First-principles data

monoclinic ZrO2(-111) hydroxylated to 4.5 bridged OH groups/nm², Zr atom (in C6H17N2OZr; bonded to 2 N and O, and to 2 O of the surface) of the adsorbed product of the step O-Zr(NEtMe)3* + H2O → O-Zr(NEtMe)2(OH)* + HNEtMe (earlier: Zr(NEtMe)4 binds at O-H and loses NEtMe as HNEtMe), coverage 0.75 per nm² by r²SCAN on r²SCAN+rVV10 geometries (remark: the product may have lower forms) -> Bader charge on Zr in the ground state 2.48 e, Bader charge on Zr in the core-hole state, including the charge of the hole 2.45 e, core-hole-induced increase in the adsorbate's Bader electron count (overestimates CT) 0.42